DFT results

trigonal AlGa2N4Sc in P3m1, under biaxial strain of -1.5% in the (0001) plane
functional: DD-RSH-CAM
calculated band gap: 4.19 eV

monoclinic S4VW2 in C2/m
functional: PBEsol
calculated band gap: 0.00 eV

orthorhombic AgGaSTe in I212121
functional: HSE06
calculated band gap: 1.55 eV

Ti2VBi in P4/mmm
functional: HSE06
calculated band gap: 0.00 eV

Al2B6N5P3 in P3m1, -4.5% biaxial strain in the (0001) plane
functional: LDA
calculated band gap: 0.00 eV

Al2Te3 in Cm
functional: HSE06
calculated band gap: 1.57 eV
expt.: Al2Te3 (hexagonal, P63mc): band gap 2.3 eV

LiScCu4 in F-43m
functional: HSE06
calculated band gap: 0.00 eV

Ba2SrCaBi2Br2 in R3m
functional: r²SCAN
calculated band gap: 2.20 eV